Simulation summary

formula & space group & system & functional & remark & result \\
\hline
alpha-CsCl & Pm-3m & (110) surface, 17.2 Å film & PBE+D3(BJ) & - & electron affinity 0.92 eV \\
Pb$_{3}$SiGe$_{2}$Cl$_{18}$ & R32, rhombohedral & - & DFT (LDA) & doubtful: it includes the strain energy of another functional's geometry & formation energy -1.14 eV per atom \\
RbO$_{3}$Br(11-20) surface & R3m, rhombohedral & thickness t = 6.1 Å & r2SCAN+D3(BJ)-ATM & - & ionization energy 6.91 eV \\
TaGe$_{2}$(0001) surface & P6$_{2}$22, hexagonal & thickness t = 9.0 Å & r2SCAN+rVV10 & - & density of states within about 0.2 eV of the Fermi level 0.784 states/eV per atom \\
TiSi3C4 & P3m1 & (11-20) surface, 7.8 Å film & AM05 & - & electron affinity 3.72 eV \\
ordered Hf$_{0.5}$Zr$_{0.5}$N & P-6m2, hexagonal & point defect Ti$_{Zr}$, 1-in-9 replacement & DFT-PBEsol & - & substitution energy 0.48 eV \\
Ta$_{2}$NbSi$_{6}$(001) surface & C222, orthorhombic & thickness t = 13.2 Å & DFT-PBE & - & work function 4.19 eV \\
Th$_{5}$Bi$_{3}$ & P6$_{3}$/mcm, hexagonal & - & PET-OMat-S (machine-learned potential) & doubtful: the cell is unstable against strain in DFT & elastic constant C44 19.77 GPa; Poisson's ratio (Hill average) 0.334 \\
CoNiSi(110) surface & F-43m, cubic & thickness t = 3.8 Å & DFT-PBEsol & - & density of states within about 0.2 eV of the Fermi level 1.647 states/eV per atom; spin polarisation near the Fermi level -52.67 %; largest spin moment on one atom 1.186 μB \\
L10 PdPt & - & - & DFT (LDA) & - & volume 14.4 Å³ per atom \\
PdNi$_{3}$GeSi & P2$_{1}$/m, monoclinic & - & DFT-PBE & - & shortest distance between two atoms 2.318 Å \\
InAlPSb & R3m, rhombohedral & - & DFT (LDA) & - & lattice constant a 4.187 Å; lattice constant c 20.92 Å; density 4.620 g/cm³; mean distance to the nearest neighbour 2.538 Å; shortest distance between two atoms 2.494 Å \\